Simulation summary

amorphous In-Ga-Zn-O (In:Ga:Zn = 1:4:1), In atom (with a share of the trapped electrons; neighbours O at 2.14, 2.17, 2.20, 2.27 and 2.49 Å; nearest metal Ga at 2.68 Å; 2.75 Å from the defect) at interstitial H (charge -1; as a hydroxyl; nearest metals Ga at 2.5 Å, In at 2.7 Å, In at 2.8 Å, In at 3.2 Å and Ga at 3.2 Å)
functional: DFT (r2SCAN)
remark: not checked against measurements; a learned potential made the glass; metals trap two of the electrons, and in HSE06 such forms are almost never as stable as charge +1; without the cell's charged background, about 0.2 eV higher per unit of positive charge; with the core hole its sign may differ
initial-state In 1s core-level binding energy shift relative to the In average in the defect-free film: -0.26 eV
initial-state In 1s core-level shift (CLS) from the same atom's binding energy in the pristine structure: -0.13 eV

amorphous In-Ga-Zn oxide (In:Ga:Zn = 1:1:2), In atom (bonded to 6 O; 3.40 Å from the defect) at interstitial H (charge -1; as a hydroxyl; nearest metals Zn at 2.4 Å, In at 2.6 Å, In at 2.7 Å, Ga at 2.9 Å and Zn at 2.9 Å)
functional: DFT (r2SCAN)
remark: not checked against measurements; a learned potential made the glass; it may ionize in a larger cell; metals trap two of the electrons, and in HSE06 such forms are almost never as stable as charge +1; includes a lasting rearrangement of the glass; without the cell's charged background, about 0.2 eV higher per unit of positive charge; with the core hole its sign may differ
initial-state In 1s core-level binding energy shift relative to the In average in the defect-free film: 0.02 eV
initial-state In 1s core-level shift (CLS) from the same atom's binding energy in the pristine structure: -0.14 eV

amorphous indium gallium oxide with an atomic In:Ga ratio of 2:1, In atom (bonded to 6 O; 3.40 Å from the defect) at an O vacancy holding one H (charge +1; as H on metal; the missing O was bonded to 2 In and 1 Ga; nearest metals In at 1.9 Å, Ga at 2.0 Å, In at 2.5 Å, In at 3.4 Å and In at 3.4 Å)
functional: DFT (r2SCAN)
remark: not checked against measurements; a learned potential made the glass; without the cell's charged background, about 0.2 eV higher per unit of positive charge; with the core hole its sign may differ
initial-state In 1s core-level binding energy shift relative to the In average in the defect-free film: -0.36 eV
initial-state In 1s core-level shift (CLS) from the same atom's binding energy in the pristine structure: -0.13 eV

amorphous indium zinc oxide with an atomic In:Zn ratio of 1:2, In atom (bonded to 5 O; to 6 O without the defect; 2.75 Å from the defect) at an O vacancy holding two H (charge 0; as two H on metals; the missing O was bonded to 2 In and 2 Zn; nearest metals In at 2.1 Å, Zn at 2.2 Å, Zn at 2.4 Å, In at 2.8 Å and Zn at 3.0 Å)
functional: DFT (r2SCAN)
remark: not checked against measurements; a learned potential made the glass; includes a lasting rearrangement of the glass; with the core hole its sign may differ
initial-state In 1s core-level binding energy shift relative to the In average in the defect-free film: 0.13 eV
initial-state In 1s core-level shift (CLS) from the same atom's binding energy in the pristine structure: 0.45 eV

amorphous In-Ga-Zn-O (In:Ga:Zn = 10:1:1), In atom (bonded to 5 O; 3.45 Å from the defect) at an O vacancy (charge +2; the missing O was bonded to 2 In and 1 Ga; nearest metals Ga at 2.1 Å, In at 2.4 Å, In at 2.4 Å, Zn at 2.9 Å and In at 3.5 Å)
functional: DFT (r2SCAN)
remark: not checked against measurements; a learned potential made the glass; without the cell's charged background, about 0.2 eV higher per unit of positive charge; with the core hole its sign may differ
initial-state In 1s core-level binding energy shift relative to the In average in the defect-free film: -0.33 eV
initial-state In 1s core-level shift (CLS) from the same atom's binding energy in the pristine structure: -0.10 eV

amorphous In-Ga-Zn-O (In:Ga:Zn = 3:2:1), In atom (bonded to 5 O; to 6 O without the defect; 2.42 Å from the defect) at an O vacancy (charge +2; the missing O was bonded to 2 In and 1 Ga; nearest metals Ga at 2.1 Å, In at 2.4 Å, In at 2.4 Å, In at 3.5 Å and Ga at 3.7 Å)
functional: DFT (r2SCAN)
remark: not checked against measurements; a learned potential made the glass; without the cell's charged background, about 0.2 eV higher per unit of positive charge; with the core hole its sign may differ
initial-state In 1s core-level binding energy shift relative to the In average in the defect-free film: 0.65 eV
initial-state In 1s core-level shift (CLS) from the same atom's binding energy in the pristine structure: 0.55 eV

amorphous In-Ga-Zn-O (In:Ga:Zn = 2:1:3), In atom (bonded to 4 O; 3.51 Å from the defect) at interstitial H (charge -1; as a hydroxyl; nearest metals Zn at 2.4 Å, Ga at 2.5 Å, Ga at 2.5 Å, Ga at 2.6 Å and Zn at 3.3 Å)
functional: DFT (r2SCAN)
remark: not checked against measurements; a learned potential made the glass; metals trap two of the electrons, and in HSE06 such forms are almost never as stable as charge +1; includes a lasting rearrangement of the glass; without the cell's charged background, about 0.2 eV higher per unit of positive charge; with the core hole its sign may differ
initial-state In 1s core-level binding energy shift relative to the In average in the defect-free film: 0.65 eV
initial-state In 1s core-level shift (CLS) from the same atom's binding energy in the pristine structure: 0.11 eV

amorphous indium zinc oxide with an atomic In:Zn ratio of 5:1, In atom (with a share of the trapped electrons; neighbours O at 2.15, 2.19, 2.25, 2.29 and 2.37 Å; nearest metal Zn at 2.88 Å; 2.88 Å from the defect) at interstitial H (charge -1; as a hydroxyl; nearest metals Zn at 2.5 Å, In at 2.7 Å, In at 2.9 Å, In at 2.9 Å and In at 3.1 Å)
functional: DFT (r2SCAN)
remark: not checked against measurements; a learned potential made the glass; it may ionize in a larger cell; metals trap two of the electrons, and in HSE06 such forms are almost never as stable as charge +1; includes a lasting rearrangement of the glass; without the cell's charged background, about 0.2 eV higher per unit of positive charge; with the core hole its sign may differ
initial-state In 1s core-level binding energy shift relative to the In average in the defect-free film: 0.32 eV
initial-state In 1s core-level shift (CLS) from the same atom's binding energy in the pristine structure: 0.19 eV

amorphous indium zinc oxide with an atomic In:Zn ratio of 2:1, In atom (bonded to 5 O; 3.65 Å from the defect) at an O vacancy with one H 3.8 Å away (charge -1; as H on metal; the missing O was bonded to 3 In and 1 Zn; the metals nearest to the vacant site are Zn at 1.8 Å, In at 1.8 Å, In at 2.2 Å, Zn at 2.9 Å and In at 3.2 Å)
functional: DFT (r2SCAN)
remark: not checked against measurements; a learned potential made the glass; it may ionize in a larger cell; metals trap two of the electrons, and in HSE06 such forms are almost never as stable as charge +1; without the cell's charged background, about 0.2 eV higher per unit of positive charge; with the core hole its sign may differ
initial-state In 1s core-level binding energy shift relative to the In average in the defect-free film: -0.07 eV
initial-state In 1s core-level shift (CLS) from the same atom's binding energy in the pristine structure: 0.04 eV

amorphous In-Ga-Zn-O (In:Ga:Zn = 2:3:1), In atom (bonded to 5 O; 3.28 Å from the defect) at an O vacancy (charge 0; the missing O was bonded to 1 In, 1 Ga and 1 Zn; nearest metals In at 1.8 Å, Ga at 2.0 Å, Zn at 2.2 Å, In at 3.3 Å and In at 3.5 Å)
functional: DFT (r2SCAN)
remark: not checked against measurements; a learned potential made the glass; includes a lasting rearrangement of the glass; with the core hole its sign may differ
initial-state In 1s core-level binding energy shift relative to the In average in the defect-free film: -0.06 eV
initial-state In 1s core-level shift (CLS) from the same atom's binding energy in the pristine structure: -0.21 eV

amorphous In-Ga-Zn-O (In:Ga:Zn = 4:1:1), In atom (bonded to 6 O; 3.83 Å from the defect) at an O vacancy (charge +2; the missing O was bonded to 3 In and 2 Zn; nearest metals In at 2.3 Å, Zn at 2.5 Å, In at 2.5 Å, Zn at 2.5 Å and In at 2.6 Å)
functional: DFT (r2SCAN)
remark: not checked against measurements; a learned potential made the glass; includes a lasting rearrangement of the glass; without the cell's charged background, about 0.2 eV higher per unit of positive charge; with the core hole its sign may differ
initial-state In 1s core-level binding energy shift relative to the In average in the defect-free film: -0.05 eV
initial-state In 1s core-level shift (CLS) from the same atom's binding energy in the pristine structure: 0.12 eV

amorphous In-Ga-Zn-O (In:Ga:Zn = 3:1:1), In atom (bonded to 5 O; 3.71 Å from the defect) at an O vacancy with one H 3.9 Å away (charge -1; as H on metal; the missing O was bonded to 2 In and 1 Zn; the metals nearest to the vacant site are Ga at 1.1 Å, Zn at 1.8 Å, Zn at 2.0 Å, In at 3.3 Å and Zn at 3.4 Å)
functional: DFT (r2SCAN)
remark: not checked against measurements; a learned potential made the glass; it may ionize in a larger cell; metals trap two of the electrons, and in HSE06 such forms are almost never as stable as charge +1; without the cell's charged background, about 0.2 eV higher per unit of positive charge; with the core hole its sign may differ
initial-state In 1s core-level binding energy shift relative to the In average in the defect-free film: 0.31 eV
initial-state In 1s core-level shift (CLS) from the same atom's binding energy in the pristine structure: 0.03 eV

amorphous indium gallium oxide with an atomic In:Ga ratio of 1:1, In atom (bonded to 6 O; to 5 O without the defect; 2.74 Å from the defect) at interstitial H (charge +1; as a hydroxyl; nearest metals In at 2.5 Å, Ga at 2.7 Å, In at 2.7 Å, In at 2.8 Å and Ga at 2.9 Å)
functional: DFT (r2SCAN)
remark: not checked against measurements; a learned potential made the glass; without the cell's charged background, about 0.2 eV higher per unit of positive charge; with the core hole its sign may differ
initial-state In 1s core-level binding energy shift relative to the In average in the defect-free film: 0.00 eV
initial-state In 1s core-level shift (CLS) from the same atom's binding energy in the pristine structure: 0.10 eV

low-density a-InGaZnO4 model with ρ = 5.24 g·cm⁻³, In atom (bonded to 5 O; 3.61 Å from the defect) at an O vacancy with one H 2.8 Å away (charge -1; as H on metal; the missing O was bonded to 2 Ga and 2 Zn; the metals nearest to the vacant site are Ga at 1.5 Å, Ga at 1.6 Å, Zn at 2.5 Å, Zn at 2.8 Å and Ga at 3.6 Å)
functional: DFT (r2SCAN)
remark: not checked against measurements; a learned potential made the glass; metals trap two of the electrons, and in HSE06 such forms are almost never as stable as charge +1; without the cell's charged background, about 0.2 eV higher per unit of positive charge; with the core hole its sign may differ
initial-state In 1s core-level binding energy shift relative to the In average in the defect-free film: -0.38 eV
initial-state In 1s core-level shift (CLS) from the same atom's binding energy in the pristine structure: -0.17 eV

amorphous indium gallium oxide with an atomic In:Ga ratio of 3:1, In atom (bonded to 6 O; 3.89 Å from the defect) at an O vacancy holding two H (charge 0; as two H on metals; the missing O was bonded to 3 In and 1 Ga; nearest metals Ga at 2.1 Å, In at 2.2 Å, In at 2.2 Å, In at 2.3 Å and In at 3.6 Å)
functional: DFT (r2SCAN)
remark: not checked against measurements; a learned potential made the glass; with the core hole its sign may differ
initial-state In 1s core-level binding energy shift relative to the In average in the defect-free film: 0.20 eV
initial-state In 1s core-level shift (CLS) from the same atom's binding energy in the pristine structure: -0.08 eV

glassy In2O3, In atom (bonded to 6 O; 3.62 Å from the defect) at interstitial H (charge -1; as a hydroxyl; nearest metals In at 2.6 Å, In at 2.7 Å, In at 2.7 Å, In at 2.7 Å and In at 2.9 Å)
functional: DFT (r2SCAN)
remark: not checked against measurements; a learned potential made the glass; it may ionize in a larger cell; metals trap two of the electrons, and in HSE06 such forms are almost never as stable as charge +1; without the cell's charged background, about 0.2 eV higher per unit of positive charge; with the core hole its sign may differ
initial-state In 1s core-level binding energy shift relative to the In average in the defect-free film: -0.08 eV
initial-state In 1s core-level shift (CLS) from the same atom's binding energy in the pristine structure: -0.09 eV

amorphous indium gallium oxide with an atomic In:Ga ratio of 1:2, In atom (bonded to 6 O; to 5 O without the defect; 2.84 Å from the defect) at an O vacancy (charge +2; the missing O was bonded to 3 Ga; nearest metals Ga at 1.9 Å, Ga at 2.2 Å, Ga at 2.6 Å, In at 2.8 Å and Ga at 3.1 Å)
functional: DFT (r2SCAN)
remark: not checked against measurements; a learned potential made the glass; includes a lasting rearrangement of the glass; without the cell's charged background, about 0.2 eV higher per unit of positive charge; with the core hole its sign may differ
initial-state In 1s core-level binding energy shift relative to the In average in the defect-free film: 0.25 eV
initial-state In 1s core-level shift (CLS) from the same atom's binding energy in the pristine structure: 0.24 eV

amorphous In-Ga-Zn-O (In:Ga:Zn = 2:1:1), In atom (with a share of the trapped electrons; neighbours O at 2.10, 2.13, 2.25 and 2.35 Å; nearest metal Ga at 2.65 Å; 1.73 Å from the defect) at an O vacancy with one H 2.6 Å away (charge -1; as H on metal; the missing O was bonded to 1 In, 1 Ga and 2 Zn; the metals nearest to the vacant site are Ga at 1.6 Å, In at 1.7 Å, Zn at 2.2 Å, Zn at 2.3 Å and Zn at 3.6 Å)
functional: DFT (r2SCAN)
remark: not checked against measurements; a learned potential made the glass; metals trap two of the electrons, and in HSE06 such forms are almost never as stable as charge +1; without the cell's charged background, about 0.2 eV higher per unit of positive charge; with the core hole its sign may differ
initial-state In 1s core-level binding energy shift relative to the In average in the defect-free film: 0.14 eV
initial-state In 1s core-level shift (CLS) from the same atom's binding energy in the pristine structure: 0.12 eV

amorphous In-Zn oxide (In:Zn = 1:1), In atom (with a share of the trapped electrons; neighbours O at 2.11, 2.22, 2.27 and 2.34 Å; nearest metal Zn at 2.57 Å; 1.97 Å from the defect) at an O vacancy with one H 2.0 Å away (charge -1; as H on metal; the missing O was bonded to 3 In and 1 Zn; the metals nearest to the vacant site are Zn at 1.5 Å, In at 2.0 Å, In at 2.3 Å, In at 2.8 Å and In at 3.0 Å)
functional: DFT (r2SCAN)
remark: not checked against measurements; a learned potential made the glass; it may ionize in a larger cell; metals trap two of the electrons, and in HSE06 such forms are almost never as stable as charge +1; without the cell's charged background, about 0.2 eV higher per unit of positive charge; with the core hole its sign may differ
initial-state In 1s core-level binding energy shift relative to the In average in the defect-free film: 0.06 eV
initial-state In 1s core-level shift (CLS) from the same atom's binding energy in the pristine structure: -0.05 eV

amorphous In-Ga-Zn-O (In:Ga:Zn = 1:3:6), In atom (bonded to 5 O; 3.78 Å from the defect) at interstitial H (charge -1; as a hydroxyl; nearest metals Zn at 2.5 Å, Ga at 2.5 Å, Zn at 2.5 Å, Ga at 2.7 Å and Zn at 3.0 Å)
functional: DFT (r2SCAN)
remark: not checked against measurements; a learned potential made the glass; metals trap two of the electrons, and in HSE06 such forms are almost never as stable as charge +1; includes a lasting rearrangement of the glass; without the cell's charged background, about 0.2 eV higher per unit of positive charge; with the core hole its sign may differ
initial-state In 1s core-level binding energy shift relative to the In average in the defect-free film: 0.39 eV
initial-state In 1s core-level shift (CLS) from the same atom's binding energy in the pristine structure: 0.47 eV

amorphous In-Ga-Zn oxide (In:Ga:Zn = 5:1:6), In atom (bonded to 5 O; to 6 O without the defect; 2.18 Å from the defect) at an O vacancy (charge +2; the missing O was bonded to 2 In and 2 Zn; nearest metals Zn at 2.1 Å, In at 2.2 Å, In at 2.6 Å, Zn at 2.8 Å and Zn at 3.1 Å)
functional: DFT (r2SCAN)
remark: not checked against measurements; a learned potential made the glass; without the cell's charged background, about 0.2 eV higher per unit of positive charge; with the core hole its sign may differ
initial-state In 1s core-level binding energy shift relative to the In average in the defect-free film: 0.73 eV
initial-state In 1s core-level shift (CLS) from the same atom's binding energy in the pristine structure: 0.83 eV

amorphous In-Ga-Zn-O (In:Ga:Zn = 5:1:3), In atom (bonded to 5 O; 2.72 Å from the defect) at interstitial H (charge +1; as a hydroxyl; nearest metals Zn at 2.4 Å, Zn at 2.5 Å, Zn at 2.5 Å, In at 2.6 Å and In at 2.7 Å)
functional: DFT (r2SCAN)
remark: not checked against measurements; a learned potential made the glass; the structure isn't a minimum in HSE06; includes a lasting rearrangement of the glass; without the cell's charged background, about 0.2 eV higher per unit of positive charge; with the core hole its sign may differ
initial-state In 1s core-level binding energy shift relative to the In average in the defect-free film: 0.14 eV
initial-state In 1s core-level shift (CLS) from the same atom's binding energy in the pristine structure: 0.17 eV